DFT results

Formula; Space group; Method; Result
Ba2AlSn3; Cm; r²SCAN; "mean Bader basin volume V_Bader of Ba 30.7 Å^3; mean Bader basin volume V_Bader of Al 23.5 Å^3; mean Bader basin volume V_Bader of Sn 40.5 Å^3"
Sr3Si5; Cmcm; r²SCAN; "mean Bader basin volume V_Bader of Sr 19.9 Å^3; mean Bader basin volume V_Bader of Si 27.3 Å^3"
C15H13ClN2OS; P-1; r2SCAN+rVV10; "mean Bader basin volume V_Bader of C 10.1 Å^3; mean Bader basin volume V_Bader of H 6.3 Å^3; mean Bader basin volume V_Bader of O 13.9 Å^3; mean Bader basin volume V_Bader of N 14.0 Å^3; mean Bader basin volume V_Bader of S 32.9 Å^3; mean Bader basin volume V_Bader of Cl 31.1 Å^3"
Li2VSiO5; P4/nmm; r2SCAN+U; "mean Bader basin volume V_Bader of Li 3.1 Å^3; mean Bader basin volume V_Bader of V 7.5 Å^3; mean Bader basin volume V_Bader of Si 2.8 Å^3; mean Bader basin volume V_Bader of O 14.6 Å^3"
KMnCl3·2H2O; P-1; r2SCAN+U; "mean Bader basin volume V_Bader of K 21.6 Å^3; mean Bader basin volume V_Bader of Mn 10.9 Å^3; mean Bader basin volume V_Bader of O 18.0 Å^3; mean Bader basin volume V_Bader of H 2.2 Å^3; mean Bader basin volume V_Bader of Cl 32.8 Å^3"
Rb2Hg2Te2Se; C2/m; r2SCAN+rVV10; "mean Bader basin volume V_Bader of Rb 30.6 Å^3; mean Bader basin volume V_Bader of Hg 28.9 Å^3; mean Bader basin volume V_Bader of Te 48.3 Å^3; mean Bader basin volume V_Bader of Se 37.2 Å^3"
C6N4S2Cl2; P21/c; r2SCAN+rVV10; "mean Bader basin volume V_Bader of C 8.0 Å^3; mean Bader basin volume V_Bader of N 15.4 Å^3; mean Bader basin volume V_Bader of S 19.7 Å^3; mean Bader basin volume V_Bader of Cl 29.8 Å^3"
Ba3FeTa2O9; C2/m; r2SCAN+U; "mean Bader basin volume V_Bader of Ba 21.5 Å^3; mean Bader basin volume V_Bader of Fe 9.3 Å^3; mean Bader basin volume V_Bader of Ta 9.0 Å^3; mean Bader basin volume V_Bader of O 12.9 Å^3"